Computed values

## AgLiHgSiS4 (I-4), on the lattice of AgLiHgSiSe4
HSE06 hybrid DFT results
calculated energy gap: 1.68 eV

## chalcopyrite AgAlSe2 (I-42d), at 1 GPa
HISS+SOC results
calculated energy gap: 2.79 eV
experimental value: AgAlSe2 (chalcopyrite, I-42d) at ambient pressure: band gap 2.55 eV

## TiW2Si2C5 (R3m)
r2SCAN meta-GGA results
calculated energy gap: 0.00 eV

## TiOsAl2 intermetallic (F-43m)
CAM-B3LYP results
calculated energy gap: 3.09 eV

## cesium potassium beryllium arsenide Cs2K2BeAs2 (R-3m)
RS-DDH results
calculated energy gap: 1.80 eV

## Nb2Mo intermetallic (P4/mmm)
HSE06 hybrid DFT results
calculated energy gap: 0.00 eV

## Mg5TiSn2 intermetallic (C222)
DFT-LDA results
calculated energy gap: 0.00 eV

## Hf2MoIn intermetallic (P4/mmm), at 4 gigapascals
HSE06 hybrid DFT results
calculated energy gap: 0.00 eV

## NbVO5 (Pmn21), +2.4% biaxial strain in the (001) plane, other dimensions held
DFT (PBEsol) results
calculated energy gap: 1.77 eV

## PtPdSn4 intermetallic (P4/mmm)
HSE06 hybrid DFT results
calculated energy gap: 0.00 eV

## zinc telluride ZnTe (P-3m1)
evGW0@PBEsol results
calculated energy gap: 1.84 eV
experimental value: ZnTe (phase not stated): band gap 2.26 eV (300 K, direct; zincblende and wurtzite not distinguished)

## Ti3Pt (Pm-3n), at 1.5 GPa
HSE06 hybrid DFT results
calculated energy gap: 0.00 eV
experimental value: Ti3Pt (A15, Pm-3n) at ambient pressure: band gap 0 eV (a metal, no gap)

## ZnBiBr (Cmcm)
MN15 results
calculated energy gap: 1.41 eV

## TaMnIrAl intermetallic (F-43m), uniaxial ε_[111] = +1.5%, ε⊥ = 0
r2SCAN50 results
calculated energy gap: 3.50 eV

## YSF (P-6m2)
HLE16 results
calculated energy gap: 2.39 eV

## Al4Ga2PNAs4 (Cm)
HSE06 hybrid DFT results
calculated energy gap: 1.11 eV

## palladium tin telluride PdSnTe4 (C2/m)
vdW-DF2 results
calculated energy gap: 0.00 eV

## cadmium yttrium scandium nitride CdY2ScN (P4/mmm)
sX-LDA results
calculated energy gap: 0.00 eV

## MgScIrPb intermetallic (F-43m)
DFT-LDA results
calculated energy gap: 0.24 eV

## Pd9AlIn2 intermetallic (Immm)
HSE06 hybrid DFT results
calculated energy gap: 0.00 eV

## mercury hafnium chloride HgHfCl6 (R-3), +3% uniaxial strain parallel to [0001]
DFT (PBEsol) results
calculated energy gap: 2.12 eV

## As2Se3 (C2/m), -1.5% uniaxial strain parallel to [010]
DFT-LDA results
calculated energy gap: 0.51 eV
experimental value: unstrained As2Se3 (amorphous): optical gap 1.8 eV (bulk glass)

## bismuth bromide BiBr3 (C2/m), +0.5% (001) biaxial strain
N12 results
calculated energy gap: 2.72 eV

## Ga4PAsSb2 (R3m), at 3 GPa
r2SCAN+rVV10 results
calculated energy gap: 0.00 eV